[rev-vdW-DF2//r2SCAN+rVV10] Si(111):H with one H per top Si, etch step (*Si)3SiH + NH3(g) → (*Si)2SiH(NH2) + *SiH (NH3 breaking the Si-Si back bond), 1.15 nm² cell (remark: r2SCAN+rVV10 missed its lab check on barriers): forward activation barrier starting from the adsorbed reactant = 1.74 eV, energy of the TS referenced to the separated reactants = 1.63 eV, activation barrier in the reverse direction = 0.97 eV, overall energy barrier (largest energy rise from any state to any later state) = 1.74 eV
[r2SCAN+rVV10] bare Si0.5Ge0.5(100), with buckled dimers (p(2×2)), reaction AsH3 → AsH2* + H*, 1.22 nm² cell (remark: this method missed its lab check on barriers; a lower path may exist; one random arrangement of the alloy): ETS − EIS, with the adsorbed state as initial state (IS) = 0.31 eV, transition-state energy referenced to the reactants at infinite separation = -0.67 eV
[rev-vdW-DF2//r2SCAN+rVV10] clean TiN (100) facet, reaction Mo(C6H6)2 → C12H11Mo* + H* (by C-H scission, on the surface's metal atoms) at a full inhibitor layer of acetylacetone (enol) (bound by Hacac → C5H7O2* + ½ H2; 3.4 per nm²), less one molecule per cell,, 1.78 nm² cell (remark: not checked against measurements; from a constrained structure, not a true saddle; its electronic state is in doubt): ETS − EIS, with the adsorbed state as initial state (IS) = 3.24 eV
[RPBE//r2SCAN+rVV10] Ge(111), with one Br on each top Ge atom, etch step (*Ge)3GeBr + HBr(g) → (*Ge)2GeBr2 + *GeH (HBr breaking the Ge-Ge back bond), 1.25 nm² cell (remark: r2SCAN+rVV10 missed its lab check on barriers): E(TS) − E(adsorbed reactants) = 3.99 eV, ΔE‡ measured from the separated reactants = 4.05 eV, backward activation energy Ea,b = 1.14 eV, overall activation energy (maximum energy increase from any state to any subsequent state) = 4.05 eV
[r2SCAN+rVV10] amorphous WO3 slab with a surface OH density of 4.1 per nm², modeling the native oxide on tungsten, reaction O-H* + hexyne → O-(hexyne·H)* (hexyne = 3-hexyne), 1.46 nm² cell (remark: this method missed its lab check on barriers; one patch of a glass that a learned potential made): ETS − EIS, with the adsorbed state as initial state (IS) = 1.03 eV, transition-state energy referenced to the reactants at infinite separation = 0.12 eV
[ωB97M-V//r2SCAN+rVV10] otherwise H-covered 4H-SiC(000-1), reaction SiHCl(g) → SiHCl* (addition to dangling bonds; the Si atom bridges the two sites) at two neighbouring top atoms (bare C and bare C), 0.98 nm² cell (remark: r2SCAN+rVV10 missed its lab check on barriers; a spin crossing wasn't calculated; the saddle may be that of another motion): surface reaction barrier from the adsorbed reactant, E_act = 0.04 eV, apparent barrier referenced to separated reactants = -3.00 eV, ΔE‡_rev = 2.05 eV
[ωB97M-V//r2SCAN+rVV10] amorphous SiO2 surface bearing 4.1 OH groups per nm², reaction O-H* + Ta(NMe2)5 → O-Ta(NMe2)4* + HNMe2 (Ta(NMe2)5 = pentakis(dimethylamido)tantalum), 1.45 nm² cell (remark: r2SCAN+rVV10 missed its lab check on barriers; a lower path may exist; one patch of a glass that a learned potential made; the slab has a lower form): ETS − EIS, with the adsorbed state as initial state (IS) = 0.05 eV, transition-state energy referenced to the reactants at infinite separation = -1.15 eV
[HSE06-D3(BJ)//r2SCAN+rVV10] amorphous HfO2 surface bearing 6.7 OH groups per nm², reaction O-H* + GeH4 → O-GeH3* + H2, 1.19 nm² cell (remark: r2SCAN+rVV10 missed its lab check on barriers; one patch of a glass that a learned potential made): ETS − EIS, with the adsorbed state as initial state (IS) = 1.59 eV, transition-state energy referenced to the reactants at infinite separation = 1.06 eV
[r2SCAN+rVV10] hydroxylated monoclinic ZrO2(-111) surface with a bridging OH density of 4.5 nm⁻², reaction O-H* + TiCl4 → O-TiCl3* + HCl (first ligand exchange), 1.33 nm² cell (remark: this method missed its lab check on barriers): surface reaction barrier from the adsorbed reactant, E_act = 0.84 eV, apparent barrier referenced to separated reactants = -2.03 eV, reverse activation energy from the adsorbed products = 0.36 eV, max(Ej − Ei) over all states i and later states j of the reaction path, including the desorbed state = 0.93 eV
[rev-vdW-DF2//r2SCAN+rVV10] clean (0001) surface of ruthenium, reaction Hf(OtBu)4 → C16H35HfO4* + H* (by C-H scission; Hf(OtBu)4 = tetrakis(tert-butoxo)hafnium), 1.57 nm² cell (remark: r2SCAN+rVV10 missed its lab check on barriers): ETS − EIS, with the adsorbed state as initial state (IS) = 0.55 eV, transition-state energy referenced to the reactants at infinite separation = -1.55 eV
[r2SCAN+rVV10] β-Si3N4(0001) with mixed NH2 (6.0 per nm²) and NH (6.0 per nm²) termination, reaction N-SiH(NMe2)2* + H → N-Si(NMe2)2* + H2 (hydrogen abstraction by a radical; following N-H* + SiH(NMe2)3 → N-SiH(NMe2)2* + HNMe2; the grafted Si is bonded to one NH of the surface), 1.50 nm² cell (remark: not checked against measurements; no saddle was found): activation barrier from the start of the path = 0.00 eV, max(Ej − Ei) over all states i and later states j of the reaction path, including the desorbed state = 0.05 eV
[rev-vdW-DF2 on r2SCAN+rVV10 geometries] phosphosilicate glass with one P to eight Si (modelled as Si32P4O74), reaction P-O + NH3 → P-NH2 + H-O of one molecule with one P-O bond, at one 1.58 Å bond picked for a low product, with the attacked P bonded to 4 O, and the leaving O to 1 P and 1 Si at an angle of 147° to the bond (remark: barely checked against measurements; the glass is a bond-switching model; other bonds change too; probably about 0.2 eV too low, to judge by coupled cluster on molecules; the highest of 2 saddles; the H passes by way of another atom; includes the molecule's move from another atom, where it may react more easily; a higher saddle may lie on the way): energy barrier relative to the most stable pre-reaction complex at the bond = 1.51 eV
[HSE06-D3(BJ)//r2SCAN+rVV10] clean AlN(000-1)-(2×2) with Al adatoms, reaction Ga(C2H5)3(g) → Ga(C2H5)2* + C2H5* (dissociative adsorption; Ga(C2H5)2 goes to the N rest atom and C2H5 to the Al adatom) at an adatom and the nearest rest atom (bare Al and bare N), 1.00 nm² cell (remark: r2SCAN+rVV10 missed its lab check on barriers): surface reaction barrier from the adsorbed reactant, E_act = 0.05 eV, apparent barrier referenced to separated reactants = -3.33 eV, ΔE‡_rev = 1.03 eV
[r2SCAN+rVV10] borophosphosilicate glass with three B and two P to 14 Si (modelled as Si28B6P4O75), reaction P=O + H2O → P(OH)-OH of one molecule with one P=O bond, mean over 3 typical bonds (remark: barely checked against measurements; the glass is a bond-switching model; probably about 0.2 eV too low, to judge by coupled cluster on molecules; at some sites it includes the molecule's move from another atom, where it may react more easily): energy barrier relative to the most stable pre-reaction complex at the bond = 1.57 eV
[HSE06-D3(BJ)//r2SCAN+rVV10] otherwise clean Si(001)-2×1 in which one P atom sits in the nearest like top site that has no bond to the site, reaction SiH2Cl* → SiHCl* + H* (decomposition of an adsorbed fragment; the group's H moves to a surface Si atom that is three or more bonds from its site, and its Si atom bonds to a surface Si atom that is two bonds from its site) at the two atoms of one dimer (Si-SiH2Cl and Si-Cl), 2.36 nm² cell (remark: r2SCAN+rVV10 missed its lab check on barriers; a bare dimer is flat rather than buckled in some state; a lower path may exist; its electronic state is in doubt): ΔE‡ = 1.03 eV, ΔE‡_rev = 1.62 eV
[HSE06-D3(BJ)//r2SCAN+rVV10] hydroxylated anatase TiO2(001) bearing 4.7 terminal OH groups per nm², etch step *Ti + *OH + HF(g) + NH3(g) → *Ti-F + H2O(g) + NH3(g) (HF turning OH into H2O, with NH3 as the proton's relay), 1.28 nm² cell (remark: not checked against measurements; a barrierless path may exist; a higher saddle may lie on the way; the saddle covers only a later part of the step): activation barrier relative to the initial state = 0.11 eV, energy of the TS referenced to the separated reactants = -1.38 eV, largest cumulative energy rise from any state to a later one on the reaction and desorption pathway = 1.12 eV
[r2SCAN+rVV10] otherwise H-covered GaN(0001), strained by −3.0% in its plane, reaction CH3* + H* → CH4(g) (recombinative desorption) at two neighbouring top atoms (Ga-CH3 and Ga-H), H on three top atoms in four, 0.99 nm² cell (remark: this method missed its lab check on barriers): ΔE‡ = 2.53 eV, reverse activation energy from the adsorbed products = 0.39 eV
[r2SCAN+rVV10] bare Cu(111), reaction [C6H8]H* + RuO4 → [C6H8]ORuO2(OH)* at a full inhibitor layer of 1-hexyne (bound by BuCCH → C6H9* + ½ H2; 6.1 per nm²), 1.48 nm² cell (remark: not checked against measurements; an unconfirmed saddle; the adsorbed precursor is ionized, so this holds only at about one per cell): ETS − EIS, with the adsorbed state as initial state (IS) = 1.32 eV
[rev-vdW-DF2//r2SCAN+rVV10] amorphous Al2O3 surface bearing 7.2 OH groups per nm², reaction C3H9Si* + H2 → C3H10Si + H* at a full inhibitor layer of (diethylamino)trimethylsilane (bound by SiMe3(NEt2) + H* → SiC3H9* + C4H11N; 2.7 per nm²), 1.11 nm² cell (remark: r2SCAN+rVV10 missed its lab check on layers' densities and losses; one patch of a glass that a learned potential made; the slab has a lower form): ETS − EIS, with the adsorbed state as initial state (IS) = 2.18 eV, transition-state energy referenced to the reactants at infinite separation = 2.13 eV, final-state energy with products adsorbed, relative to reactants at infinite separation = 1.00 eV, reaction energy between isolated reactants and isolated products = 1.26 eV, product desorption energy = 0.25 eV
[rev-vdW-DF2//r2SCAN+rVV10] adsorbate-free α-MoO3(010), ligand transfer O* + NbCl5 → O-NbCl4* + Cl*, which hands Cl to a top Mo atom (originally bonded to 6 O), 1.29 nm² cell (remark: not checked against measurements; no saddle was found; the slab may be too thin): forward activation barrier starting from the adsorbed reactant = 1.21 eV, overall energy barrier (largest energy rise from any state to any later state) = 1.21 eV
[PBE0-D3(BJ) on r2SCAN+rVV10 geometries] a-Si:H with 10 at.% H (H12Si108 model), reaction Si-Si + NH3 → Si-NH2 + H-Si of one molecule with one Si-Si bond, at one 2.36 Å bond picked as typical, with the attacked Si bonded to 4 Si, and the leaving Si to 4 Si at angles of 88°, 102° and 111° to the bond (remark: barely checked against measurements; a learned potential made the glass; other bonds change too; probably about 0.2 eV too low, to judge by coupled cluster on molecules; includes the molecule's move from another atom, where it may react more easily; a higher saddle may lie on the way): energy barrier relative to the most stable pre-reaction complex at the bond = 2.16 eV
[RPBE//r2SCAN+rVV10] clean (111) surface of platinum, reaction Hf(NMe2)4 → Hf(NMe2)3* + NMe2* (Hf(NMe2)4 = tetrakis(dimethylamido)hafnium), 1.07 nm² cell (remark: r2SCAN+rVV10 missed its lab check on barriers; a higher saddle may lie on the way; crowded by its periodic images; its electronic state is in doubt): ETS − EIS, with the adsorbed state as initial state (IS) = 1.10 eV, transition-state energy referenced to the reactants at infinite separation = 0.91 eV
[HSE06-D3(BJ)//r2SCAN+rVV10] H-terminated GaN(0001), reaction H* + H* → H2(g) (recombinative desorption) at two neighbouring top atoms (Al-H and Ga-H), H on three top atoms in four, 1.05 nm² cell (remark: r2SCAN+rVV10 missed its lab check on barriers): ΔE‡ = 2.09 eV, reverse activation energy from the adsorbed products = 0.01 eV, max(Ej − Ei) over all states i and later states j of the reaction path, including the desorbed state = 2.44 eV
[RPBE//r2SCAN+rVV10] otherwise pristine GaAs(001)-(2×4)β2, reaction CH3* + H* → CH4(g) (recombinative desorption) at a threefold atom at the trench's edge and the dimer atom that it bears (Ga-CH3 and As-H), 2.55 nm² cell (remark: r2SCAN+rVV10 missed its lab check on barriers; a higher saddle may lie on the way; the surface rearranged as it relaxed): ΔE‡ = 1.65 eV, reverse activation energy from the adsorbed products = 2.04 eV
[optB88-vdW//r2SCAN+rVV10] bare W(110), reaction triazole → C2H2N3* + H* (by N-H scission; triazole = 1,2,4-triazole), 1.13 nm² cell (remark: r2SCAN+rVV10 missed its lab check on barriers): ETS − EIS, with the adsorbed state as initial state (IS) = 1.20 eV, transition-state energy referenced to the reactants at infinite separation = -0.84 eV
[optB88-vdW//r2SCAN+rVV10] clean (110) surface of molybdenum, reaction MoCl5 → MoCl4* + Cl* at a full inhibitor layer of phenol (bound by phenol → C6H5O* + ½ H2; 2.6 per nm²), 1.54 nm² cell (remark: not checked against measurements; the adsorbed precursor is ionized, so this holds only at about one per cell): ETS − EIS, with the adsorbed state as initial state (IS) = 0.73 eV